Computed values

Formula; Case; Method; Remark; Result
wet-etch reaction in which H3PO4 in water breaks the Si-Si bond of silicon modeled as a Si(SiH3)(OH)2-SiH3 cluster; adduct-free direct pathway, 1 M etchant, 3 added explicit waters; r2SCAN-D4/SMD//B3LYP-D4; "this method missed its lab check; the change with temperature is unreliable"; "log10 of the reaction rate per bond in 1/s from the Eyring equation at 80 °C with 1 M etchant -1.6; log10 of the reaction rate per bond in 1/s from the Eyring equation at 160 °C with 1 M etchant -1.0"
aqueous Si(OSiH3)3-OH + HF reaction (Si–O cleavage, SiO2 cluster model); 3 additional explicit H₂O, etchant at 1 mol L⁻¹, associative reaction path; ωB97M-V/C-PCM//B3LYP-D4; "this method missed its lab check; the change with temperature is unreliable"; log10 of the reaction rate per bond in 1/s from the Eyring equation at 80 °C with 1 M etchant 1.2
F⁻-induced rupture of the Ge–Ge bond in the model SiGe cluster Ge(SiH3)2(OH)-GeH3 in water; adduct-free direct pathway, 1 M etchant, 3 added explicit waters; r2SCAN-D4/SMD//B3LYP-D4; "this method missed its lab check; the change with temperature is unreliable; ωB97M-V's barriers for Ge and SiGe are far above those from measured etch rates"; log10 of the reaction rate per bond in 1/s from the Eyring equation at 80 °C with 1 M etchant -6.5
the aqueous cleavage of the Si-O bond of Si(OH)2-O in the ring Si(OH)2O(SiH2O)2 (a cluster model of strained SiO2) by water (helped by H3PO4); 3 further explicit waters, etchant at 1 mol/L, associative path; r2SCAN-D4/SMD//B3LYP-D4; "this method missed its lab check; the change with temperature is unreliable"; "log10 of the reaction rate per bond in 1/s from the Eyring equation at 80 °C with 1 M etchant 1.2; log10 of the reaction rate per bond in 1/s from the Eyring equation at 160 °C with 1 M etchant 1.4"